B-substituted wurtzite AlN (16.7% cation-site substitution), single-domain (0001) epitaxial film, -2% biaxial strain, alloy modeled by one Al<sub>40</sub>B<sub>8</sub>N<sub>48</sub> SQS
functional: PBEsol
remark: not checked against measurements; linear only in small strains; functionals disagree widely
piezoelectric stress constant e33: 0.62 C/m2

polar o-HfO<sub>2</sub> with 12.5% of the cations replaced by Eu and 3.12% of the O sites left vacant as compensation, fully relaxed, one Hf<sub>28</sub>Eu<sub>4</sub>O<sub>62</sub> special quasirandom structure (SQS), single-domain, x_1 along the long axis and x_3 along P, with P referenced to fluorite
functional: LDA
remark: not checked against measurements
piezoelectric stress constant e33: -0.92 C/m2
piezoelectric stress constant e31: 0.03 C/m2
piezoelectric stress constant e32: -1.01 C/m2
piezoelectric stress constant e15: 0.31 C/m2
piezoelectric stress constant e24: 0.78 C/m2

lithium- and silicon-codoped wurtzite AlN, with 4.17% and 8.33% of cation sites occupied, respectively, zero stress, one Al<sub>42</sub>Si<sub>4</sub>Li<sub>2</sub>N<sub>48</sub> special quasirandom structure (SQS), single-domain
functional: r2SCAN
remark: not checked against measurements
piezoelectric stress constant e33: 1.44 C/m2
piezoelectric stress constant e31: -0.55 C/m2
piezoelectric stress constant e15: -0.29 C/m2
e31,f piezoelectric coefficient of a substrate-clamped film: -0.94 C/m2

polar orthorhombic (Pca21) Hf0.5Zr0.5O2 with Sn on 6.25% of the cation sites, (111) film at 0% biaxial strain, one quasi-random Hf15Zr15Sn2O64 cell, single domain, axis 1 the long one and 3 along the polarization as counted from fluorite
functional: r2SCAN
remark: not checked against measurements
piezoelectric stress constant e33: -1.84 C/m2
piezoelectric stress constant e31: -2.72 C/m2
piezoelectric stress constant e32: -1.94 C/m2
piezoelectric stress constant e15: -0.44 C/m2
piezoelectric stress constant e24: 0.56 C/m2

wurtzite AlN with Lu on 33.3% of the cation sites, (0001) film at -1% biaxial strain, one quasi-random Al32Lu16N48 cell, single domain
functional: LDA
remark: not checked against measurements
piezoelectric stress constant e33: 2.03 C/m2
piezoelectric stress constant e31: -0.76 C/m2
piezoelectric stress constant e15: -0.40 C/m2
e31,f piezoelectric coefficient of a substrate-clamped film: -1.92 C/m2

o-HfO<sub>2</sub> (Pca2₁, polar) with 3.12% of O sites vacant and uncompensated, epitaxial (001) film, +2% in-plane biaxial strain, Hf<sub>32</sub>O<sub>62</sub> supercell, single domain, 1 = long axis, 3 = direction of P with fluorite as reference
functional: r2SCAN
remark: not checked against measurements
piezoelectric stress constant e33: -2.14 C/m2
piezoelectric stress constant e31: -2.96 C/m2
piezoelectric stress constant e32: -1.76 C/m2
piezoelectric stress constant e15: -0.57 C/m2
piezoelectric stress constant e24: 0.44 C/m2

polar orthorhombic (Pca21) HfO2 with Mg on 3.12% of the cation sites and compensating vacancies on 1.56% of the O sites, (001) film at +3% biaxial strain, one quasi-random Hf31MgO63 cell, single domain, axis 1 the long one and 3 along the polarization as counted from fluorite
functional: r2SCAN+rVV10
remark: not checked against measurements
piezoelectric stress constant e33: -2.37 C/m2
piezoelectric stress constant e31: -3.96 C/m2
piezoelectric stress constant e32: -2.18 C/m2
piezoelectric stress constant e15: -0.78 C/m2
piezoelectric stress constant e24: 0.26 C/m2

indium- and gadolinium-codoped wurtzite AlN, with 4.17% and 4.17% of cation sites occupied, respectively, zero stress, one Al<sub>44</sub>In<sub>2</sub>Gd<sub>2</sub>N<sub>48</sub> special quasirandom structure (SQS), single-domain
functional: r2SCAN
remark: not checked against measurements
piezoelectric stress constant e33: 1.47 C/m2
piezoelectric stress constant e31: -0.58 C/m2
piezoelectric stress constant e15: -0.33 C/m2
e31,f piezoelectric coefficient of a substrate-clamped film: -1.04 C/m2

wurtzite ZnO with In on 4.17% of the cation sites and compensating vacancies on 2.08% of the cation sites, stress-free, one quasi-random Zn45In2O48 cell, single domain
functional: LDA
remark: not checked against measurements; the gap is narrow, which makes responses unsure
piezoelectric stress constant e33: 1.97 C/m2
piezoelectric stress constant e31: -0.56 C/m2
piezoelectric stress constant e15: -0.52 C/m2
e31,f piezoelectric coefficient of a substrate-clamped film: -1.73 C/m2

magnesium- and molybdenum-codoped wurtzite AlN, with 25% and 8.33% of cation sites occupied, respectively, zero stress, one Al<sub>32</sub>Mg<sub>12</sub>Mo<sub>4</sub>N<sub>48</sub> special quasirandom structure (SQS), single-domain
functional: HSE06
remark: not checked against measurements
piezoelectric stress constant e33: 1.74 C/m2
piezoelectric stress constant e31: -0.49 C/m2
piezoelectric stress constant e15: -0.25 C/m2
e31,f piezoelectric coefficient of a substrate-clamped film: -1.21 C/m2

polar o-Hf<sub>0.5</sub>Zr<sub>0.5</sub>O<sub>2</sub> with 6.25% of the cations replaced by Y and 1.56% of the O sites left vacant as compensation, (111) thin film under +2% epitaxial strain, equal biaxial, one Hf<sub>15</sub>Zr<sub>15</sub>Y<sub>2</sub>O<sub>63</sub> SQS supercell, single-domain, Cartesian 1 along the longest lattice vector of the polar cell, 3 along +P with fluorite as the zero of polarization
functional: r2SCAN
remark: not checked against measurements
piezoelectric stress constant e33: -1.33 C/m2
piezoelectric stress constant e31: -2.70 C/m2
piezoelectric stress constant e32: -1.99 C/m2
piezoelectric stress constant e15: -0.42 C/m2
piezoelectric stress constant e24: 0.68 C/m2

lithium- and titanium-codoped wurtzite AlN, with 8.33% and 16.7% of cation sites occupied, respectively, zero stress, one Al<sub>36</sub>Ti<sub>8</sub>Li<sub>4</sub>N<sub>48</sub> special quasirandom structure (SQS), single-domain
functional: LDA
remark: not checked against measurements
piezoelectric stress constant e33: 2.27 C/m2
piezoelectric stress constant e31: -0.60 C/m2
piezoelectric stress constant e15: -0.26 C/m2
e31,f piezoelectric coefficient of a substrate-clamped film: -1.79 C/m2

Sc-substituted wurtzite GaN (4.17% cation-site substitution), zero stress, one Ga<sub>46</sub>Sc<sub>2</sub>N<sub>48</sub> special quasirandom structure (SQS), single-domain
functional: r2SCAN
remark: not checked against measurements
piezoelectric stress constant e33: 0.81 C/m2
piezoelectric stress constant e31: -0.42 C/m2
piezoelectric stress constant e15: -0.28 C/m2
e31,f piezoelectric coefficient of a substrate-clamped film: -0.63 C/m2

oxygen-doped wurtzite AlN (6.25% of the anion sites) with 2.08% compensating cation vacancies, (0001) film at -1% biaxial strain, Al47N45O3 cell, single domain
functional: r2SCAN
remark: not checked against measurements
piezoelectric stress constant e33: 1.26 C/m2
piezoelectric stress constant e31: -0.67 C/m2
piezoelectric stress constant e15: -0.37 C/m2
e31,f piezoelectric coefficient of a substrate-clamped film: -1.01 C/m2

polar orthorhombic (Pca21) Hf0.5Zr0.5O2 with Si on 6.25% of the cation sites, (111) film at 0% biaxial strain, one quasi-random Hf15Zr15Si2O64 cell, single domain, axis 1 the long one and 3 along the polarization as counted from fluorite
functional: PBEsol
remark: not checked against measurements
piezoelectric stress constant e33: -1.61 C/m2
piezoelectric stress constant e31: -1.85 C/m2
piezoelectric stress constant e32: -1.50 C/m2
piezoelectric stress constant e15: -0.36 C/m2
piezoelectric stress constant e24: 0.84 C/m2

polar o-ZrO<sub>2</sub> with 6.25% of the cations replaced by Ga and 1.56% of the O sites left vacant as compensation, (111) thin film under +1% epitaxial strain, equal biaxial, one Zr<sub>30</sub>Ga<sub>2</sub>O<sub>63</sub> SQS supercell, single-domain, Cartesian 1 along the longest lattice vector of the polar cell, 3 along +P with fluorite as the zero of polarization
functional: r2SCAN
remark: not checked against measurements
piezoelectric stress constant e33: -1.11 C/m2
piezoelectric stress constant e31: -2.03 C/m2
piezoelectric stress constant e32: -1.93 C/m2
piezoelectric stress constant e15: -0.32 C/m2
piezoelectric stress constant e24: 0.98 C/m2

magnesium- and niobium-codoped wurtzite GaN, with 4.17% and 2.08% of cation sites occupied, respectively, zero stress, one Ga<sub>45</sub>Mg<sub>2</sub>NbN<sub>48</sub> special quasirandom structure (SQS), single-domain
functional: PBEsol
remark: not checked against measurements
piezoelectric stress constant e33: 0.82 C/m2
piezoelectric stress constant e31: -0.43 C/m2
piezoelectric stress constant e15: -0.28 C/m2
e31,f piezoelectric coefficient of a substrate-clamped film: -0.65 C/m2

polar orthorhombic (Pca21) ZrO2 with In on 3.12% of the cation sites and Nb on 3.12% of the cation sites, stress-free, one quasi-random Zr30InNbO64 cell, single domain, axis 1 the long one and 3 along the polarization as counted from fluorite
functional: r2SCAN+rVV10
remark: not checked against measurements
piezoelectric stress constant e33: -1.69 C/m2
piezoelectric stress constant e31: -1.91 C/m2
piezoelectric stress constant e32: -1.95 C/m2
piezoelectric stress constant e15: -0.28 C/m2
piezoelectric stress constant e24: 0.74 C/m2

wurtzite Al0.75Sc0.25N with Be on 12.5% of the cation sites and compensating vacancies on 4.17% of the N sites, stress-free, one quasi-random Al30Sc12Be6N46 cell, single domain
functional: PBEsol
remark: not checked against measurements; functionals disagree widely
piezoelectric stress constant e33: 2.41 C/m2

polar orthorhombic (Pca21) ZrO2, stress-free, single domain, axis 1 the long one and 3 along the polarization as counted from fluorite
functional: r2SCAN
remark: not checked against measurements
piezoelectric stress constant e33: -1.48 C/m2
piezoelectric stress constant e31: -1.94 C/m2
piezoelectric stress constant e32: -1.91 C/m2
piezoelectric stress constant e15: -0.31 C/m2
piezoelectric stress constant e24: 0.74 C/m2

Ga-substituted wurtzite Al<sub>0.67</sub>Sc<sub>0.33</sub>N (8.33% cation-site substitution), single-domain (0001) epitaxial film, -2% biaxial strain, alloy modeled by one Al<sub>28</sub>Sc<sub>16</sub>Ga<sub>4</sub>N<sub>48</sub> SQS
functional: PBEsol
remark: not checked against measurements
piezoelectric stress constant e33: 1.80 C/m2
piezoelectric stress constant e31: -0.77 C/m2
piezoelectric stress constant e15: -0.40 C/m2
e31,f piezoelectric coefficient of a substrate-clamped film: -1.75 C/m2

polar orthorhombic (Pca21) HfO2 with Nb on 6.25% of the cation sites and N on 3.12% of the anion sites, stress-free, one quasi-random Hf30Nb2O62N2 cell, single domain, axis 1 the long one and 3 along the polarization as counted from fluorite
functional: r2SCAN+rVV10
remark: not checked against measurements
piezoelectric stress constant e33: -1.39 C/m2
piezoelectric stress constant e31: -1.92 C/m2
piezoelectric stress constant e32: -1.66 C/m2
piezoelectric stress constant e15: -0.32 C/m2
piezoelectric stress constant e24: 0.72 C/m2

zinc- and titanium-codoped wurtzite GaN, with 25% and 25% of cation sites occupied, respectively, zero stress, one Ga<sub>24</sub>Zn<sub>12</sub>Ti<sub>12</sub>N<sub>48</sub> special quasirandom structure (SQS), single-domain
functional: LDA
remark: not checked against measurements
piezoelectric stress constant e33: 1.12 C/m2
piezoelectric stress constant e31: -0.44 C/m2
piezoelectric stress constant e15: -0.23 C/m2
e31,f piezoelectric coefficient of a substrate-clamped film: -0.92 C/m2

polar orthorhombic Hf<sub>0.5</sub>Zr<sub>0.5</sub>O<sub>2</sub> with Ge substituting for 6.25% of the cations, (111) thin film under -1% epitaxial strain, equal biaxial, one Hf<sub>15</sub>Zr<sub>15</sub>Ge<sub>2</sub>O<sub>64</sub> SQS supercell, single-domain, Cartesian 1 along the longest lattice vector of the polar cell, 3 along +P with fluorite as the zero of polarization
functional: LDA
remark: not checked against measurements
piezoelectric stress constant e33: -2.07 C/m2
piezoelectric stress constant e31: -1.75 C/m2
piezoelectric stress constant e32: -1.88 C/m2
piezoelectric stress constant e15: -0.28 C/m2
piezoelectric stress constant e24: 0.91 C/m2